Calculations on a Ga interstitial in wurtzite gallium mononitride (P6₃mc) (in its lowest form at each charge) with DD-r2SCAN (remark: not checked against measurements) yield a lowest eigenvalue of the elastic dipole tensor in charge state +1, with the Fermi level at the VBM (positive for lattice expansion) of 14.1 eV, an intermediate principal value of the elastic dipole tensor (positive = expansive) for charge state +1, Fermi level at the VBM of 22.0 eV and a largest elastic dipole eigenvalue at charge +1, Fermi energy at the valence-band maximum (positive if the lattice expands) of 38.3 eV.
With LAK on r2SCAN geometries, we obtain for a Ga atom (neighbours O at 1.79, 1.83 and 1.88 Å; H at 1.57 Å; nearest metal Ga at 3.00 Å; 1.57 Å from the defect) at interstitial H (charge -1; as H on metal; nearest metals Ga at 1.6 Å, In at 2.3 Å, Zn at 2.7 Å, Ga at 3.0 Å and Ga at 3.0 Å) in low-density amorphous InGaZnO₄ (4.75 g/cm³) (remark: such values missed their lab check; a learned potential made the glass; usually not the lowest form at this charge; includes a lasting rearrangement of the glass) a ⁷¹Ga quadrupole coupling constant (C_Q) of 21.6 MHz and an electric-field-gradient (EFG) asymmetry η of 0.82.
Calculations on As on N's site in InAl7N8 (Cm) (an ordered alloy, on the 2a site with 4 Al neighbours at a mean 1.94 Å) with HSE06 (remark: a charge may not be stable; an unsure finite-size correction; the host's gap may be too narrow) yield a trap level Et − Ev (+6/+2) of 0.06 eV and a trap depth Ec − Et (+6/+2) of 4.49 eV.
Calculations on the dissociation of SiHN(CH₃)₂* into SiN(CH₃)₂* and H* on the Si-terminated HfSi(210) surface (lattice parameters b < c < a) with rev-vdW-DF2 yield a length of the breaking Si-H bond in the transition state of 2.10 Å, an abs(ν_imag) at the TS, rigid slab of 814 cm-1, a transition-state net Bader charge of the adsorbate of -0.67 e and a ΔZPE‡ (forward) of -0.09 eV.
With RPBE//PBE0-D3(BJ), we obtain for the gas-phase reaction Al(CH3CH(CH2)CH3)2(MeCp) → Al(CH3CH(CH2)CH3)(CH3CHCH2)(MeCp) + CH3 (remark: not checked against measurements) a 298 K enthalpy of reaction of 277.1 kJ/mol.
With PBEsol, we obtain for an isolated 2.97 nm thick (0001) slab of cobalt metal (P6₃/mmc) (15 atomic layers, 300 K, current along [1-100]) (remark: not checked against measurements) a Sharvin conductance per width GSh/W at a Fermi-level offset of -0.2 eV of 40.7 G₀/nm, a Sharvin conductance per width GSh/W at a Fermi-level offset of -0.1 eV of 41.4 G₀/nm, a Sharvin conductance per width GSh/W at a Fermi-level offset of +0.1 eV of 43.3 G₀/nm and a Sharvin conductance per width GSh/W at a Fermi-level offset of +0.2 eV of 45.2 G₀/nm.
Calculations on HCN adsorbed on Mo/Si-terminated tetragonal MoSi2(110) with r2SCAN+rVV10//rev-vdW-DF2 (remark: the same calculation in rev-vdW-DF2 missed its lab check) yield a ΔE_ads (negative for stable adsorption) of -2.38 eV and a formation energy referenced to gas-phase CH₄, NH₃ and H₂ of 1.20 eV.
Calculations on an O vacancy in amorphous In-Ga oxide (In:Ga = 1:2) (180-atom sample no. 5) with HSE06 (relaxed in HSE06) (remark: a learned potential made the glass; not checked against measurements) yield an Em (long-range, from the deepest site), q = +2 of 1.19 eV.
With r2SCAN, we obtain for a Ga atom (bonded to 4 O; 3.53 Å from the defect) at an O vacancy (charge +2; the missing O was bonded to 3 Ga; nearest metals Ga at 1.7 Å, Ga at 2.0 Å, Ga at 2.0 Å, Ga at 3.0 Å and Ga at 3.5 Å) in a-Ga₂O₃ (remark: not checked against measurements; a learned potential made the glass; includes a lasting rearrangement of the glass; without the cell's charged background, about 0.2 eV higher per unit of positive charge; with the core hole its sign may differ) a Ga 1s binding energy shift in the initial-state approximation, relative to the Ga mean in the pristine film of 0.71 eV and a Ga 1s BE shift (initial state only, same atom, defective minus pristine) of 0.05 eV.
With DD-PBE0 on HSE06 geometries, we obtain for a Li interstitial adjacent to the vacancy in elemental silicon-I (charge +1, spin 1, about Cs symmetry, nucleus: Si with 4 Si at 2.36 to 2.37 Å, 3.68 Å from the atom with the most spin, mean of 2 alike) a Voronoi atomic spin population ρ of 0.035 electrons.
Calculations on the etch step (*N)3SiF + HF(g) + H2O(g) → (*N)2SiF2 + *NH + H2O(g) (HF breaking the Si-N back bond, with H2O as the proton's relay) on amorphous Si₃N₄ functionalized with NH₂ (4.3/nm²) and NH (4.3/nm²) (at the Si that starts bonded to F at 1.61, N at 1.74, N at 1.74 and N at 1.75 Å, whose 1.74 Å bond breaks, 1.16 nm² cell) with transition-state theory on HSE06-D3(BJ)//r2SCAN+rVV10 with a ωB97M-V cluster correction (remark: r2SCAN+rVV10 missed its lab check on barriers; a lower path may exist; its edge-sharing tetrahedra may be unusually reactive; one patch of a glass that a learned potential made; one site of one small amorphous model; the surface is metastable, as it has a lower form) yield a log10 of the elementary-step rate constant in s⁻¹ from the adsorbed state at T = 25 °C of -20.7, a log10 of the elementary-step rate constant in s⁻¹ from the adsorbed state at T = 250 °C of -6.3 and a log10 of the elementary-step rate constant in s⁻¹ from the adsorbed state at T = 600 °C of 1.3.
Calculations on a free-standing (001) slab of polar orthorhombic (Pca21) HfO₂ with 6 cation layers (polar axis c, at -1.5% biaxial strain, bare, faces named by its polarization as cut) with one-shot HSE06 on r2SCAN+rVV10 orbitals and geometries (remark: not checked against measurements; the film left that phase as it relaxed, and what it became depends on the search; the k-mesh can miss a band edge) yield an ionization potential of the positively poled surface of 8.36 eV, an ionisation energy I of the surface with negative bound charge of 8.36 eV, an electron affinity of the positive polar surface of 2.91 eV, a χ (P⁻ surface) of 2.91 eV and a calculated energy gap (counting any surface states) of 5.44 eV.
Calculations on an Al atom (bonded to 4 O at 1.75 to 1.83 Å; 4.9 Å into the amorphous Al2O3 from the interface) in a stack of amorphous Al2O3 on β-Ga2O3(-201) with PBEsol ΔSCF on HSE06 geometries (remark: atoms' shifts narrowly missed their lab check; one small model of the interface; the glass has partly ordered; the frozen core made Al's shifts 12% off in test molecules) yield an Al 2p core-level shift with respect to the mean binding energy in the a-Al₂O₃ interior of -0.09 eV, an initial-state Al 2p core-level shift with respect to the average line position inside the a-Al₂O₃ of -0.11 eV and an electronic relaxation contribution to the Al 2p BE shift from the average over interior aluminum atoms of the amorphous Al₂O₃ of 0.02 eV.
Calculations on the ligand transfer F* + HCl → Cl* + HF, which hands Cl to a top Mg atom (originally bonded to 5 F) on MgF2(110) (1.58 nm² cell) with HSE06-D3(BJ)//r2SCAN+rVV10 (remark: r2SCAN+rVV10 missed its lab check on barriers; no saddle was found; the ligand ends on another atom) yield a ΔE‡ relative to the adsorbed state of 1.06 eV.
With r2SCAN, we obtain for Lu3Ir (Pnma) (r2SCAN structure, axes c < a < b) a specific Sharvin conductance, (111) plane of 0.275 ×10¹⁵ S/m².
With r2SCAN+rVV10, we obtain for (001)-oriented polar orthorhombic Hf₀.₅Zr₀.₅O₂ (space group Pca2_1) between short-circuited (110)-oriented molybdenum electrodes (8 cation planes thick, ordered alloy, bcc Mo strained to fit the film, abrupt single-domain model, polarization counted from cubic fluorite, with Ti in place of all the outermost cations at its top interface, at the bottom electrode) (remark: this method missed its lab check; includes any change in the interface's bonding) an n-type SBH difference between polarization states (away from minus toward the electrode) of 0.27 eV, a switching-induced shift of the electron injection barrier, extrapolated to a thick film (P away from minus toward the electrode) of 0.25 eV and an eff. screening length of 0.020 Å.
Calculations on the gas-phase dissociative electron attachment e⁻ + MgCl(NHtBu) → Mg(NHtBu)⁻ + Cl with B2GP-PLYP-D3(BJ)//ωB97X-D3(BJ) (remark: not checked against measurements) yield a reaction threshold energy from thermochemistry at 0 K of 3.81 eV.
With harmonic transition-state theory on rev-vdW-DF2, we obtain for the reaction Ru(Me-amd)(CO)2* → Ru(Me-amd)(CO)* + CO* on Ru(0001) (Me-amd: N,N'-dimethylacetamidinate) (remark: this method missed its lab check on barriers) a log10 of the forward rate constant in s⁻¹ at 200 °C of 7.8, a log10 of the forward rate constant in s⁻¹ at 300 °C of 8.8, a log10 of the forward rate constant in s⁻¹ at 400 °C of 9.5 and a 300 °C reverse rate constant per site at unit coverages, log10(k/s⁻¹) of 7.1.
With r2SCAN, we obtain for a B interstitial in 4H-carborundum (in its lowest form at each charge) (remark: not checked against measurements) an Ω_rel for q = +1 with EF at the valence-band maximum of 2.9 Å^3, a relaxation volume of the defect with charge +1, electron chemical potential at the CBM of 3.3 Å^3, a linear strain dependence of the formation energy under in-plane biaxial tension on (001), defect charge +1, Fermi level pinned at the valence band edge of -14 meV/% and a dE_f/dε (uniaxial stress ∥ [100], tensile ε > 0, q = +1, EF = E_VBM) of -6 meV/%.
With HSE06, we obtain for interstitial W in C (Fd-3m) (in the lowest form on its migration path) (remark: a rival form or path lies close; the same calculation in r2SCAN missed its lab check) a V_rel (q = 0) of 23.5 Å^3.
With r2SCAN, we obtain for the γ-line for a rigid shift of 1/6[112̄] on the (111) plane of titanium monoaluminide (P4/mmm) (under 3% tensile strain along the plane's normal, counting the work against that constant stress) a magnitude of the slip displacement vector of 1.647 Å.
With HSE06 (relaxed in HSE06), we obtain for F_O in amorphous In-Zn oxide (In:Zn = 1:2) (at an O site originally bonded to In at 2.11 Å, In at 2.13 Å, In at 2.26 Å, In at 2.32 Å) (remark: a learned potential made the glass; not checked against measurements; one site in one model; includes a lasting rearrangement of the glass) a reaction energy for filling the oxygen vacancy with ½F₂ (charge state 0 → +1, Fermi level at the CBM, negative if favorable) of -4.07 eV and a reaction energy for filling the oxygen vacancy with ½F₂ (charge state +2 → +1, Fermi level at the CBM, negative if favorable) of -4.48 eV.
With RPBE-D3//r2SCAN+rVV10, we obtain for FeCp2 adsorbed on α-cristobalite SiO2(101) with 4.9 single silanols per nm² (coverage 0.61 per nm², intact) (remark: the same calculation in r2SCAN+rVV10 missed its lab check) a binding energy to the surface (negative if bound) of -0.57 eV.
With r2SCAN+rVV10, we obtain for the polar Pca2₁ phase of ZrO₂ with 3.12 cat.% Ge (stress-free, one quasi-random Zr31GeO64 cell, uniform polarization reversal with the polar and spacer layers swapping roles) a volume per cation site at the transition state of 33.92 Å^3 and a calculated energy gap (at the transition state) of 4.61 eV.
Calculations on the reaction Mo(CO)6 → Mo(CO)5* + CO* at a full inhibitor layer of benzenethiol (bound by PhSH → C6H5* + S* + ½ H2; 2.0 per nm²) on W(110) (clean surface) (1.48 nm² cell, gas at 10 Pa) with transition-state theory on r2SCAN+rVV10 (remark: not checked against measurements; with estimated vibrations) yield a log10 of the frequency factor for reaction of the adsorbed molecule in s⁻¹ at 250 °C of 13.1 and a common logarithm of the forward reaction rate coefficient (per second, from the adsorbed state) at 250 °C of 1.0.
With ωB97M-V/SMD//B3LYP-D4, we obtain for the aqueous cleavage of the Si-C bond of Si(OH)3-CH=CH2 (a cluster model of a low-k film, as made or after a plasma) by F⁻ (3 further explicit waters, etchant at 1 mol/L, associative path) (remark: this method missed its lab check) a ΔE_elec of the reactant complex vs. separated reactants of -60.6 kJ/mol, an electronic energy of the first saddle point (Si–F bond formation) measured from the separated reactants of -28.5 kJ/mol, an electronic energy change on forming the intermediate adduct from the isolated reactants of -39.6 kJ/mol, an E_elec of transition state TS2 (Si–C cleavage with 2-fold H transfer) relative to the sum of the isolated reactant energies of 74.3 kJ/mol and a ΔEel(separated reactants → product complex) of -128.5 kJ/mol.
With RPBE on r2SCAN+rVV10 geometries, we obtain for a shorted capacitor of polar (Pca21) HfO2 (111) between Cu(111) electrodes (6 cation planes thick, fcc Cu strained to fit the film, abrupt single-domain model, polarization counted from cubic fluorite) (remark: the same calculation in r2SCAN+rVV10 missed its lab check; the electrode is strained by up to 6.2%; an electrode reconstructed; includes any change in the interface's bonding) an n-type SBH difference between polarization states (away from minus toward the electrode) of 0.15 eV.
Calculations on 2H-MoS₂ (space group P63/mmc) with P replacing 2.08% of the S atoms (7.7×10²⁰ cm⁻³) (bulk layered crystal, periodic array of neutral dopants, at the undoped r2SCAN+rVV10 lattice, no spin-orbit coupling) with TASK on r2SCAN+rVV10 geometries (remark: not checked against measurements) yield a ratio of doped to pristine band group velocity at the Fermi level, with supercell folding corrected for of 0.96, an unfolded spectral weight at the Fermi level of 81 %, a P-projected weight of the band at EF of 6.7 % and a Fermi-surface band character from the original atom on the dopant site, before substitution of 0.7 %.
Calculations on NbCoSi (niobium cobalt silicide) (Pnma) (r2SCAN structure, axes b < a < c) with HSE06 + Boltzmann transport with a constant mean free path (remark: the same calculation in r2SCAN missed its lab check; the mean Hall coefficient's sign depends on the scattering that is assumed) yield an ordinary RH at 295 K (H ∥ a, low-field limit, negative if electron-like) of -8.21 ×10⁻¹⁰ m³/C, an ordinary Hall coefficient R0 at 295 K in a weak field parallel to b (negative for electron-like carriers) of 10.2 ×10⁻¹⁰ m³/C, an initial slope dρ_H/dB of the ordinary Hall resistivity at 295 K for B ∥ c (negative if electron-like) of 3.12 ×10⁻¹⁰ m³/C and a low-field ordinary Hall constant at 295 K, averaged over field directions (positive if hole-like) of 1.71 ×10⁻¹⁰ m³/C.
With r2SCAN, we obtain for a Ga atom (bonded to 5 O at 1.86 to 2.28 Å) in amorphous In-Ga-Zn oxide (In:Ga:Zn = 1:2:1) (defect-free, quenched sample 1) (remark: such values missed their lab check; a learned potential made the glass) a ⁷¹Ga quadrupole coupling constant (C_Q) of -12.8 MHz and an electric-field-gradient (EFG) asymmetry η of 0.65.
With PBE0-D3(BJ) on r2SCAN+rVV10 geometries, we obtain for the reaction Si-N + HF → Si-F + H-N of one molecule with one Si-N bond in silicon-rich hydrogenated amorphous silicon nitride (SiN:H) with 13% H (modelled as Si52N56H16) (at one 1.85 Å bond picked for a low transition state, with the attacked Si bonded to 4 N, and the leaving N to 3 Si at angles of 110° and 131° to the bond) (remark: the glass is a bond-switching model; the molecule splits at another bond first) a calculated Γ-point band gap of the product supercell of 4.02 eV.
With HSE06 on r2SCAN geometries, we obtain for an In atom (bonded to 5 O; 3.36 Å from the defect) at interstitial H (charge -1; as a hydroxyl; nearest metals Zn at 2.6 Å, In at 2.7 Å, In at 2.7 Å, Zn at 2.9 Å and In at 2.9 Å) in amorphous mixed oxide of indium, gallium and zinc in the atomic proportions 2:1:2 (remark: such values missed their lab check, which had only other elements; a learned potential made the glass; it may ionize in a larger cell; metals trap two of the electrons, and in HSE06 such forms are almost never as stable as charge +1) a QCC C_Q for In-115 of 344 MHz.